1. reaction Pt(MeCp)(CH3)3(g) + SiH2I2(g) → PtSi(s) + cyclo[C(CH2)CHCHCHCH](g) + 3/2 C2H4(g) + 2 H2(g) + 2 HI(g): optB88-vdW//rev-vdW-DF2 (remark: this method missed its lab check, putting depositions too far uphill) reaction energy without zero-point or thermal corrections 1.51 eV, reaction free energy at 200 °C with each gas at 1 bar -1.75 eV, reaction free energy at 300 °C with each gas at 1 bar -2.31 eV, reaction free energy at 400 °C with each gas at 1 bar -2.86 eV
2. reaction Cu(hfac)(vtms)(g) + 3 Al(CH3)3(g) → CuAl2(s) + Al(hfac)(CH3)2(g) + vtms(g) + 7/8 CH3CCH(g) + 35/8 CH4(g), hfac: hexafluoroacetylacetonate, vtms: vinyltrimethylsilane, SiC5H12: RPBE//rev-vdW-DF2 (remark: this method missed its lab check, putting depositions too far uphill) reaction energy without zero-point or thermal corrections -2.83 eV, reaction free energy at 200 °C with each gas at 1 bar -4.21 eV, reaction free energy at 300 °C with each gas at 1 bar -4.50 eV, reaction free energy at 400 °C with each gas at 1 bar -4.77 eV
3. the reaction Mo(acac)3(g) + 3/2 H2(g) → Mo(s) + 3 CH3CCC(CH3)O(g) + 3 H2O(g), acac: acetylacetonate: optB88-vdW//rev-vdW-DF2 (remark: this method missed its lab check, putting depositions too far uphill) reaction energy without zero-point or thermal corrections 7.17 eV, reaction free energy at 200 °C with each gas at 1 bar 3.55 eV, reaction free energy at 300 °C with each gas at 1 bar 2.80 eV, reaction free energy at 400 °C with each gas at 1 bar 2.06 eV
4. overall reaction TaF5(g) + (13/4) SiH3N(CH3)2(g) = TaSi2(s) + (5/4) SiF4(g) + (13/4) CH3NCH2(g) + (13/2) H2(g): RPBE//rev-vdW-DF2 (remark: this method missed its lab check, putting depositions too far uphill) reaction energy without zero-point or thermal corrections 1.98 eV, reaction free energy at 200 °C with each gas at 1 bar -2.44 eV, reaction free energy at 300 °C with each gas at 1 bar -3.20 eV, reaction free energy at 400 °C with each gas at 1 bar -3.98 eV
5. reaction 5/2 Mo(s) + CO(g) → Mo2C(s) + 1/2 MoO2(s): rev-vdW-DF2 (remark: not checked against measurements) reaction energy without zero-point or thermal corrections -2.99 eV, reaction free energy at 200 °C with each gas at 1 bar -2.08 eV, reaction free energy at 300 °C with each gas at 1 bar -1.90 eV, reaction free energy at 400 °C with each gas at 1 bar -1.72 eV
6. reaction 4 RhAl(s) + Rh(acac)3(g) → 2 Al2O3(s) + 5 Rh(s) + 39/4 C(s) + 21/4 CH4(g), acac: acetylacetonate: r2SCAN+rVV10//rev-vdW-DF2 (remark: this method missed its lab check, putting depositions too far uphill) reaction energy without zero-point or thermal corrections -16.88 eV, reaction free energy at 200 °C with each gas at 1 bar -18.96 eV, reaction free energy at 300 °C with each gas at 1 bar -19.31 eV, reaction free energy at 400 °C with each gas at 1 bar -19.63 eV
7. reaction 2 Ni(CH2CHCH2)Cp(g) + SiH4(g) → Ni2Si(s) + 2 CpH(g) + 2 CH3CHCH2(g): RPBE//rev-vdW-DF2 (remark: this method missed its lab check, putting depositions too far uphill) reaction energy without zero-point or thermal corrections -3.74 eV, reaction free energy at 200 °C with each gas at 1 bar -4.35 eV, reaction free energy at 300 °C with each gas at 1 bar -4.53 eV, reaction free energy at 400 °C with each gas at 1 bar -4.71 eV
8. the reaction Ir(acac)(CO)2(g) + 9/2 O2(g) → Ir(s) + 6 CO2(g) + CO(g) + 7/2 H2(g), acac: acetylacetonate: optB88-vdW//rev-vdW-DF2 (remark: this method missed its lab check, putting depositions too far uphill) reaction energy without zero-point or thermal corrections -16.91 eV, reaction free energy at 200 °C with each gas at 1 bar -20.35 eV, reaction free energy at 300 °C with each gas at 1 bar -20.94 eV, reaction free energy at 400 °C with each gas at 1 bar -21.54 eV